First-principles data

optB88-vdW//rev-vdW-DF2 gives HCl on the Al/Ni-terminated (110) surface of NiAl (remark: the same calculation in rev-vdW-DF2 missed its lab check) an adsorption energy (negative if bound) of -0.27 eV.
ωB97X-D3(BJ) gives the gas-phase oxidative addition of NH3 to Ir(CH2CHCH2)(CO)3 to form IrH(CH2CHCH2)(NH2)(CO)3 a Hirshfeld charge on the Ir in the first reactant of 0.07 e, a N-H distance (reacting bond in the second reactant) of 1.01 Å, a N-H Mayer bond order (reacting bond in the second reactant) of 1.00 and a Hirshfeld charge on the N in the second reactant of -0.33 e.
RPBE on rescaled r2SCAN geometries gives interstitial N in Pd2Si in P-62m (under 1 bar each of NH3 and H2, if no compound forms) (remark: not checked against measurements) a log10 of the solubility in N atoms per host atom (100 °C) of -35.6, a log10 of the solubility in N atoms per host atom (400 °C) of -19.1 and a log10 of the solubility in N atoms per host atom (800 °C) of -11.3.
r2SCAN with half a core hole gives an O atom (neighbours Ga at 1.88 Å (which has 4 O), Zn at 2.07 Å (4 O), In at 2.25 Å (6 O), In at 2.37 Å (5 O); 2.31 Å from the defect) at an O vacancy (charge +2; the missing O was bonded to 2 In and 1 Zn; nearest metals In at 2.1 Å, In at 2.4 Å, Zn at 2.7 Å, Ga at 3.1 Å and Zn at 3.4 Å) in amorphous In-Ga-Zn oxide (In:Ga:Zn = 2:1:2) (remark: such values missed their lab check; a learned potential made the glass) a shift of the onset of the O K-edge absorption (relative to the same atom without the defect) of -1.78 eV and a shift of the centroid of the O K-edge absorption (relative to the same atom without the defect) of -0.58 eV.
DFT (r2SCAN) gives one additional F atom incorporated in an amorphous Ti37Al27C36 matrix (in one cell, at the most stable site, with nearby atoms Al 1.82, Ti 2.12, Ti 2.16 Å away) (remark: a learned potential made the glass) a vibrational frequency of F in the fixed host (lowest of three modes) of 218 cm⁻¹, a vibrational frequency of F in the fixed host (middle of three modes) of 282 cm⁻¹ and a vibrational frequency of F in the fixed host (highest of three modes) of 423 cm⁻¹.
DFT (PBEsol) predicts that the band of the bend of OH bonded to Si (mixed with the Si-O stretch of OH bonded to Si; motion of the slab's own bonds; the lower in wavenumber of 2 such; one mode per cell) at the reacting site before the step O-H* + Si(nPr)Cl3 → O-Si(nPr)Cl2* + HCl on amorphous SiO2 with 4.1 OH per nm² (1.5 nm² cell) (remark: not checked against measurements; one small patch, and a learned potential made the glass; less sure, as it couples to atoms that were held; rough, from few k-points) has an infrared intensity (per cell, summed over both in-plane directions) of 380 km/mol.
ωB97M-V//ωB97X-D3(BJ) gives gaseous GeMe3(vinyl) (name: trimethyl(vinyl)germane) (remark: not checked against measurements) a vertical ionization energy of 9.58 eV and an adiabatic ionization energy of 8.93 eV.
PBE0-D3(BJ)//ωB97X-D3(BJ) gives the dissociation of gaseous P(CF3)2 into P(CF3) and CF3 (remark: not checked against measurements) a bond dissociation energy at 0 K of 2.66 eV.
DFT (PBEsol) gives α-PbO2-type TiO2 with 4 In for Ti and 2 O vacancies in 8 formula units (lowest-energy configuration found, zero stress) (remark: the same calculation in r2SCAN+rVV10 missed its lab check; the rutile cell is probably only metastable; the α-PbO2-type cell is probably only metastable; these methods wrongly put other TiO2 phases below rutile; the α-PbO2-type cell's phonons weren't tested) an energy relative to the rutile phase of -191.5 meV per formula unit.
ωB97M-V//ωB97X-D3(BJ) predicts that the gas-phase dissociative ionization e⁻ + MnH(CO)3 → Mn(CO)3⁺ + H + 2 e⁻ (remark: not checked against measurements; a ground state's spin is unsure) has a thermochemical threshold energy at 0 K of 8.83 eV.
LAK on r2SCAN geometries gives an O atom (bonded to 1 In, 1 Ga and 1 Zn; 2.50 Å from the defect) at interstitial H (charge +1; as a hydroxyl; nearest metals Zn at 2.4 Å, In at 2.5 Å, Zn at 2.8 Å, Zn at 2.9 Å and Ga at 3.2 Å) in InGaZnO4 in a low-density amorphous state at 4.75 g/cm³ (remark: such values missed their lab check; a learned potential made the glass; includes a lasting rearrangement of the glass) a quadrupole coupling C_Q of ¹⁷O of 4.27 MHz.
rev-vdW-DF2 on r2SCAN+rVV10 geometries predicts that one triplet O2 molecule in Si2N2O with an amorphous structure (at the bottleneck of one cell, ring of 5 Si, 4 N and 1 O atoms, centered 1.9 Å from the nearest atom of the unperturbed glass, shortest contact O–O 2.20 Å) (remark: not checked against measurements; a learned potential made the glass; the search can miss sites where the gas takes an electron or reacts; for the intact gas, which may also react with the glass; the gas is partly an ion, which semilocal DFT favours) has a barrier to permeation (highest point of the easiest path through the glass, relative to the free gas) of 3.56 eV and a barrier to diffusion (highest point of the easiest path through the glass, relative to the lowest site) of 3.46 eV.
transition-state theory on r2SCAN+rVV10 gives the reaction Si-O + HCl → Si-Cl + H-O of one molecule with one Si-O bond in phosphosilicate glass with one P to eight Si (modelled as Si32P4O74) (at one 1.63 Å bond picked for a low transition state, with the attacked Si bonded to 4 O, and the leaving O to 2 Si at an angle of 137° to the bond) (remark: not checked against measurements; the glass is a bond-switching model; the highest of 2 saddles; rough, as the saddle's unstable mode wasn't resolved; no tunnelling or back reaction) a log10 of the prefactor in s⁻¹ (including the zero-point term, 900 °C) of 11.5.
r2SCAN+rVV10 gives the reaction Hf-O + NH3 → Hf-NH2 + H-O of one molecule with one Hf-O bond in HfO2 with an amorphous structure (molecule still intact beside one typical 2.04 Å bond, original first shell of the target Hf: 6 O, of the leaving O: 3 Hf at 103° and 140° to the bond) (remark: a learned potential made the glass; other bonds change too) a Bader charge of the attacked Hf of 2.65 e, a Bader charge of the leaving O of -1.32 e, a Bader charge of the molecule's N of -1.44 e and a Bader charge of the transferred H of 0.53 e.
LC-ωPBE-D3(BJ)/SMD//B3LYP-D4 with no outer waters predicts that the aqueous equilibrium [NbO(OH)4(H2O)]⁻ + C6H8O7 ⇌ [Nb(C6H5O7)(OH)3]⁻ + 3 H2O (ligand, in any protonation state: citrate) (remark: not checked against measurements, and ωB97M-V/SMD's mean absolute error on binding constants is 8.1 log units) has a log10 of the equilibrium constant at 25 °C of 19.1.
hybrid DFT (HSE06) predicts that N_O in amorphous In-Ga-Zn-O (In:Ga:Zn = 5:1:6) (n-type limit (E_F at the CBM), chemical potentials set by ½N2 and ½O2, original first shell of the O site: Ga at 1.82 Å, In at 2.15 and 2.16 Å) (remark: a learned potential made the glass; not checked against measurements, and a related check on crystals missed; one site in one model; may include the glass's own relaxation) has a formation energy (charge +1) of 4.54 eV and a formation energy (charge -1) of 4.22 eV.